Calculations on monoclinic Pt₂Zr₃Si₄ (No. 12) (+1.5% equibiaxial strain in (010)) with GGA-PBEsol yield a R at 589 nm of 53.17 %, a real part of the complex refractive index at 589 nm of 3.387, an optical constant k at λ = 589 nm of 3.112, a real part of the complex refractive index at 193 nm of 1.987 and an optical constant k at λ = 193 nm of 2.457.
Calculations on tetragonal CrTi₂N₃ (No. 139) (-2.25% equibiaxial strain in (001)) with LAK yield a density of states within about 0.2 eV of the Fermi energy of 0.429 states/eV per atom, a spin polarization near E_F of -0.25 %, a maximum spin magnetic moment on a single atom of 2.543 Bohr magnetons, a strain energy of 19.11 meV per atom and an average in-plane stress (σ_xx + σ_yy)/2 (tensile > 0) of -15.92 GPa.
Calculations on alpha-Ga₂O₃ (No. 167) (-1.2% equibiaxial strain in (101̄0)) with GGA-PBEsol (remark: doubtful) yield a hole effective mass (harmonic mean over directions) of 1.380 m0.
Calculations on hexagonal Al₃NiCoIrZr₃ (No. 174) (+3.6% equibiaxial strain in (0001)) with r2SCAN meta-GGA yield a density of states within about 0.2 eV of the Fermi energy of 0.471 states/eV per atom and an average in-plane stress (σ_xx + σ_yy)/2 (tensile > 0) of 3.825 GPa.